Calculated properties

SevenNet-0 (machine-learned potential) gives monoclinic tin lead germanide SnPbGe₂ [Cm] an energy relative to the Pmc21 order of 10.19 meV/atom. HISS gives orthorhombic TiNbCo₂Cu intermetallic [Ama2] (remark: doubtful: it includes the strain energy of another functional's geometry) an energy relative to the Pmc21 order of 0.483 meV/atom. r²SCAN gives In2AsSb [Pmn21] an energy relative to the Pmc21 order of 4.717 meV/atom. HSE predicts that tetragonal Ti₂PtSiGe [I4/m] (remark: doubtful: it includes the strain energy of another functional's geometry) has an energy relative to the Pmc21 order of 9.434 meV/atom.